DFT results

r2SCAN ΔSCF on r2SCAN+rVV10 geometries run on clean Ge(100)-p(2×2) with buckled dimers, C atom (bonded to 2 H, C and Ga; C-C 1.53 Å, C-Ga 1.98 Å; one of 2 alike) of intact adsorbed GaEt3, adsorbed at an areal density of 0.78/nm² (remark: not checked against measurements; at best metastable, as a reacted form is lower) finished: core-level C 1s binding-energy shift (relative to C bonded to 2 H, C and Ga in gaseous GaEt3) = -1.40 eV, initial-state part of the C 1s shift (relative to C bonded to 2 H, C and Ga in gaseous GaEt3) = 0.15 eV, final-state (screening) part of the C 1s shift (relative to C bonded to 2 H, C and Ga in gaseous GaEt3) = -1.55 eV
HSE06 ΔSCF on r2SCAN geometries run on 4H-carborundum (P6₃mc), defect pair of Ga replacing Si and the F interstitial (Ga_Si–Fᵢ), 4H polytype, charge 0, on the Si site with 4 C at 1.89 to 1.90 Å, atom: C with 1 F at 1.47 Å and 3 Si at 1.87 to 1.88 Å, 1.5 Å from the defect (remark: such values missed their lab check) finished: core-level C 1s binding-energy shift (relative to the same site in the perfect crystal) = 2.13 eV, core-level C 1s binding-energy shift (relative to the mean over C's sites in the perfect crystal) = 2.10 eV
PBEsol ΔSCF on r2SCAN+rVV10 geometries run on am-HfO₂ with a surface OH concentration of 6.7 per nm², C atom (bonded to 3 H and C; one of 2 alike) of intact adsorbed HNEt2, adsorbed at an areal density of 0.84/nm² (remark: not checked against measurements; one small patch, and a learned potential made the glass) finished: core-level C 1s binding-energy shift (relative to C bonded to 3 H and C in gaseous HNEt2) = -0.98 eV
HSE06 ΔSCF on r2SCAN+rVV10 geometries run on Si0.5Ge0.5(100)-(2×1), with one Cl on each dimer atom, C atom (in C2H5; bonded to 3 H and C) of reacted GaEt3 (split into C4H10ClGa (with Cl from the slab, on Cl) and C2H5 (on Ge)), coverage 0.82 per nm² (remark: not checked against measurements; one random arrangement of the alloy; other products may be lower) finished: core-level C 1s binding-energy shift (relative to C bonded to 3 H and C in gaseous GaEt3) = -0.54 eV
PBEsol ΔSCF on r2SCAN+rVV10 geometries run on α-cristobalite SiO2(101) with 4.9 single silanols per nm², C atom (in C7H9Ru; bonded to H, 2 C and Ru; one of 4 alike) of the adsorbed product of the step O-H* + Ru(EtCp)(dmpd) → O-Ru(EtCp)* + Hdmpd (dmpd = 2,4-dimethylpentadienyl), coverage 0.61 per nm² (remark: not checked against measurements; the product may have lower forms) finished: core-level C 1s binding-energy shift (relative to C bonded to H, 2 C and Ru in gaseous Ru(EtCp)(dmpd), C-C 1.43 Å, C-Ru 2.22 Å) = 0.50 eV
RPBE ΔSCF on r2SCAN+rVV10 geometries run on pristine Ta(110), C atom (in C14H17Ru; bonded to H and 2 C, and to 2 Ta of the surface) of reacted Ru(EtCp)2 (split into C14H17Ru (on Ta) and H (on Ta)), adsorbed at an areal density of 0.81/nm² (remark: not checked against measurements; other products may be lower) finished: core-level C 1s binding-energy shift (relative to C bonded to H, 2 C and Ru in gaseous Ru(EtCp)2, the lower in binding energy of 2 such, after adding the adsorbate-free surface's work function) = -0.67 eV
HSE06 ΔSCF on r2SCAN+rVV10 geometries run on (101̄0) face of beta-Si₃N₄ bearing 4.5 NH₂ and 4.5 NH species per square nanometre, C atom (in C5H7O2, which has no bond to the surface; bonded to 3 H and C; one of 2 alike) of reacted acetylacetone (enol) (split into C5H7O2 (with no bond to the surface) and H (on N)), adsorbed at an areal density of 0.76/nm² (remark: not checked against measurements; other products may be lower) finished: core-level C 1s binding-energy shift (relative to C bonded to 3 H and C in gaseous Hacac, a mean over 2 such atoms) = -1.82 eV
HSE06 ΔSCF on r2SCAN+rVV10 geometries run on hydroxylated monoclinic ZrO2(-111), with 4.5 bridging OH per nm², C atom (in C11H19O2; bonded to 4 C; one of 2 alike) of reacted 2,2,6,6-tetramethyl-3,5-heptanedione (enol) (split into C11H19O2 (on Zr) and H (on O)), coverage 0.56 per nm² (remark: not checked against measurements; other products may be lower) finished: core-level C 1s binding-energy shift (relative to C bonded to 4 C in gaseous Hthd, a mean over 2 such atoms) = -0.70 eV
r2SCAN ΔSCF on r2SCAN+rVV10 geometries run on AlN (0001) face with adsorbed fluorine (F/top-layer Al atomic ratio = 0.75), C atom (in C2H6Ga; bonded to 3 H and Ga) of reacted GaMe3 (split into C2H6Ga (on Al and F) and CH3 (on Al)), adsorbed at an areal density of 1.00/nm² (remark: not checked against measurements; the slab has an unscreened polarization field; other products may be lower) finished: core-level C 1s binding-energy shift (relative to C bonded to 3 H and Ga in gaseous GaMe3) = 0.34 eV, initial-state part of the C 1s shift (relative to C bonded to 3 H and Ga in gaseous GaMe3) = 1.19 eV, final-state (screening) part of the C 1s shift (relative to C bonded to 3 H and Ga in gaseous GaMe3) = -0.85 eV
HSE06 ΔSCF run on SiO₂ on the {0001} faces of 4H-SiC, C atom (bonded to 3 Si at 1.77 to 1.78 Å; 2.1 Å from the defect's centre; 5.7 Å into the 4H-SiC from the interface at the C face (000-1) of 4H-SiC) (the lower in binding energy of 2 such) at a Si vacancy (charge -3; spin moment 1 μB; 6.4 Å into the 4H-SiC from the interface at the C face (000-1) of 4H-SiC) in a stack (remark: atoms' shifts narrowly missed their lab check; one small model of the interface; the mean of any spin-split line) finished: core-level C 1s binding-energy shift (relative to the mean line inside the 4H-SiC without the defect) = -3.14 eV
PBEsol ΔSCF on r2SCAN+rVV10 geometries run on hydroxylated α-Al2O3(0001), with 5.1 terminal OH and 5.1 bridging OH per nm², C atom (bonded to O and 2 C; one of 2 alike) of intact adsorbed acetylacetone (enol), coverage 0.73 per nm² (remark: not checked against measurements; a bond of the surface opens; less sure, as electrons probably drifted into a level that the hole pulls down) finished: core-level C 1s binding-energy shift (relative to C bonded to O and 2 C in gaseous Hacac, C-O 1.25 Å, C-C 1.43 to 1.50 Å) = 0.67 eV
HSE06 ΔSCF on r2SCAN+rVV10 geometries run on bare rutile TiO2(110), C atom (in C5H7O2; bonded to O and 2 C; one of 2 alike) of reacted acetylacetone (enol) (split into C5H7O2 (on Ti) and H (on O)), coverage 0.87 per nm² (remark: not checked against measurements; other products may be lower) finished: core-level C 1s binding-energy shift (relative to C bonded to O and 2 C in gaseous Hacac, C-O 1.25 Å, C-C 1.43 to 1.50 Å) = 0.07 eV